{"formula": "acetic acid adsorbed on Si(100)-(2×1), with one F on each dimer atom", "case": "adsorbed as the whole molecule, 0.85 per square nanometre", "xc": "ωB97M-V//r2SCAN+rVV10", "remark": "not checked against measurements; at best metastable, as a reacted form is lower in r2SCAN+rVV10", "adsorption energy, defined as E(adsorbate/surface) − E(surface) − E(free adsorbate) [eV]": -0.82}
{"formula": "gaseous Ga(SiCl3)Cl2⁺", "case": "doublet, cation of: dichloro(trichlorosilyl)gallium", "xc": "ωB97X-D3(BJ)", "internuclear separation R(Ga–Si) [Å]": 2.637, "centre-to-ligand Ga–Cl distance [Å]": 2.068, "Cl–Ga–Cl interatomic angle [deg]": 143, "smallest ∠(Cl–Ga–Si) [deg]": 108, "largest chlorine–gallium–silicon bond angle [deg]": 109}